Computed values

Crystal; Symmetry; Case; Functional; Remark; ω_max(Γ) [cm^-1]
Y6PbSn; #123; -; SevenNet-l3i5 (machine-learned potential); without LO-TO splitting; 137
In2GaP3; #44; -; r²SCAN; without LO-TO splitting; 365
PbZr3O4F6; #225; at 4 GPa; r²SCAN; without LO-TO splitting; 678
TlAl2P3; I-4m2; -; DFT-LDA; without LO-TO splitting; 434
Sc2YN3; P-3m1; -; SevenNet-l3i5 (machine-learned potential); without LO-TO splitting; 614
Na2SO; #157; -; MACE-MPA-0 (machine-learned potential); without LO-TO splitting; 671
TaSe2; #166; on the lattice of TaS2; vdW-DF2; without LO-TO splitting; 253
TaNb3S8; #160; -; GFN1-xTB (tight binding); without LO-TO splitting; 349